crystal  symmetry  method  remark  net magnetic moment μ [Bohr magnetons per atom]
TaMnCa2O6  No. 11  r2SCAN+U  -  0.0
Pd5Fe3  No. 65  r2SCAN meta-GGA  -  1.4
VNa2O3  No. 62  r2SCAN+U  the magnetic order is undecided  0.2
V2Al3Y3O12  No. 230  r2SCAN+U  the magnetic order is undecided  0.2
AlK3Sb2  No. 72  r2SCAN meta-GGA  -  0.0
Co4Al  I4/m  r2SCAN meta-GGA  -  1.3
Bi5Sc6Te  No. 12  r2SCAN meta-GGA  -  0.0
TiMn2O6  No. 162  r2SCAN+U  -  0.0
copper(II) iodate (Cu(IO3)2)  No. 4  r2SCAN+U+rVV10  -  0.0
Ca3SnSe4  P4/mmm  r2SCAN+rVV10  -  0.0
Ni4SrO8  No. 166  r2SCAN+U  -  0.0
InIrO4  P21/c  r2SCAN meta-GGA  -  0.0